First-principles data

Ti2Pt (C2/m) / DFT (r2SCAN) / cell parameter a: 4.446 Å / b-axis lattice constant: 4.444 Å / lattice parameter c: 5.303 Å / crystallographic density Dx: 10.15 g/cm^3 / ⟨dNN⟩: 2.727 Å / mean nearest-neighbour (NN) distance of platinum for a coordination number of 8: 2.727 Å
ordered BeHg0.5Zn1.5O3 (P3m1) / MACE-MPA-0 (machine-learned potential) / E_f: -1.61 eV/atom
Zn3CoN (P4/mmm), under uniaxial strain of +2% in the [001] direction, other dimensions fixed / LAK / density of states within about 0.2 eV of the Fermi energy: 0.423 states/eV per atom / spin polarization ratio near the Fermi energy: -26.50 % / largest single-site spin moment (m_max): 1.524 Bohr magnetons
Mg2Zn3S4Te (R3m) / DFT (LDA) (remark: doubtful: it includes the strain energy of another functional's geometry) / E_f: -0.92 eV/atom
NiAs-type AlAs (P63/mmc), -1.2% biaxial strain in the (0001) plane / GFN1-xTB (tight binding) (remark: doubtful: it relaxed to a cell whose proportions differ from the given one's by over 8%) / lowest ω_opt(Γ) (< 0 if imaginary): 115.2 cm⁻¹
YAlGa (P-6m2), fixed YAlSi cell / r2SCAN+D3(BJ)-ATM / calculated bandgap energy: 0.00 eV
CsRbO2Cl (Cm) / DFT (r2SCAN) / calculated bandgap energy: 0.00 eV
ordered Sc0.75Al0.25N (I4/mmm), (001) in-plane biaxial strain of -0.5% / hybrid DFT (HSE06) / strain perpendicular to the (001) plane: 0.318 %
NaLiTa2S4 (P-3m1), -1% biaxial strain in the (0001) plane / DFT-PBEsol / elastic strain energy: 2.552 meV/atom / average in-plane normal stress (+ tensile, − compressive): -2.331 GPa
LiIBr2 (P6_3/mmc), -1% axial strain in the [1-100] direction / LAK / calculated smallest valence-to-conduction band gap at the same k-point: 1.128 eV
NaMnSe2 (I-4m2) / DFT-PBEsol / cell parameter a: 3.740 Å / lattice parameter c: 12.92 Å / crystallographic density Dx: 4.336 g/cm^3 / ⟨dNN⟩: 2.584 Å
B2 HfNi / HISS / calculated bandgap energy: 0.00 eV
Co3AsTe4 (I-42m) / PET-OMat-S (machine-learned potential) (remark: without LO-TO splitting) / top zone-centre optical mode: 249 cm⁻¹
rock-salt InP (Fm-3m), +1% biaxial strain in the (110) plane, other dimensions held / DFT (r2SCAN) / ⟨dNN⟩: 2.761 Å / d_min(P–first shell): 2.761 Å / longest P bond length in the first coordination shell: 2.775 Å
PtAg2In (I-4m2) / SevenNet-0 (machine-learned potential) (remark: doubtful: it relaxed to a cell whose proportions differ from the given one's by over 8%) / atomic volume: 17.9 Å^3/atom
TiPtHg (P4/nmm), +3.6% [100]/[001] shear strain / HISS (remark: without LO-TO splitting) / top zone-centre optical mode: 274 cm⁻¹